Calculated properties

Within r2SCAN+U+rVV10, ordered K<sub>0.25</sub>Na<sub>0.75</sub>Ni<sub>2</sub>CoO<sub>4</sub> [Cmmm] is found to have a formation energy of -1.32 eV/atom.

Mn<sub>3</sub>NiN antiperovskite was studied in r2SCAN meta-GGA, where its magnetisation with spins free to turn equals 0.00 T and its lead of the lowest order, collinear or not, over parallel spins equals 60 meV per magnetic atom.

Within DFT (PBEsol), Ti<sub>8</sub>Pt<sub>8</sub>Si<sub>7</sub>Sb [F-43m] is found to have a mean surface energy of the equilibrium shape of 1.69 J/m², a flatness of the equilibrium shape of 1, an elongation of the equilibrium shape of 1, a sphericity of the equilibrium shape of 0.90 and a formation energy of a 5 nm particle of -0.689 eV per atom.

LiCuSb2S4 [Pm] was studied in HSE06 hybrid DFT, where its calculated least direct gap equals 1.30 eV and its calculated band gap with spin-orbit coupling equals 1.19 eV.

orthorhombic LaLuO<sub>3</sub> was studied in HSE06 hybrid DFT, where its volume equals 14.7 Å³/atom.

Within r2SCAN meta-GGA, Nb<sub>2</sub>ReRuAu<sub>2</sub> [Pmma] is found to have a bulk modulus of 212 GPa.

the (20-21) Zr<sub>2</sub>Sn surface [P-62m] was studied in r2SCAN meta-GGA, where its surface energy equals 1.62 J/m2.

Within r2SCAN+U+rVV10, ordered W<sub>0.6</sub>Mo<sub>0.4</sub>O<sub>3</sub> [P2<sub>1</sub>/m] is found to have a density of 6.66 g/cm³ and an energy above competing phases of 57 meV/atom.

Within HSE06 hybrid DFT, Tl2WO6 [P-1] is found to have a volume of 13.4 Å³/atom.

PdTi<sub>4</sub>Te<sub>8</sub> [P-3m1] was studied in r2SCAN meta-GGA, where its density equals 6.29 g/cm³, its energy above competing phases equals 76 meV/atom, its cohesive energy equals 3.87 eV/atom and its states at Fermi level equals 0.69 per eV per atom.

Within r2SCAN meta-GGA, the (201) Zn<sub>7</sub>Ge(SH)<sub>16</sub> surface [C2] is found to have a surface energy of 0.24 J/m2.

The (20-21) surface of InGaTeO6 [P321] was studied in r2SCAN meta-GGA (remark: may be polar), where its surface energy equals 1.54 J/m2.

Within r2SCAN+rVV10, the (010) SbO(SO<sub>4</sub>)F surface [P2<sub>1</sub>/c] is found to have a semilocal ionisation energy of 10.40 eV and a semilocal electron affinity of 7.83 eV.

LaAu<sub>3</sub>O<sub>6</sub> [P2<sub>1</sub>/m] was studied in r2SCAN meta-GGA, where its shear modulus equals 37 GPa and its Young's modulus equals 96 GPa.

CuInSe2 [C2/c] was studied in a learned potential, on slabs that it relaxed and DFT didn't, where its mean surface energy of the equilibrium shape, from slabs that a learned potential relaxed and DFT didn't equals 0.31 J/m², its share of the equilibrium shape on its main form of face, from slabs that a learned potential relaxed and DFT didn't equals 55 %, its flatness of the equilibrium shape, from slabs that a learned potential relaxed and DFT didn't equals 2.51, its elongation of the equilibrium shape, from slabs that a learned potential relaxed and DFT didn't equals 1.03 and its sphericity of the equilibrium shape, from slabs that a learned potential relaxed and DFT didn't equals 0.78.

Within r2SCAN meta-GGA, the (07-72) surface of Ti7WRu6 [R-3] is found to have a surface energy of 2.99 J/m2.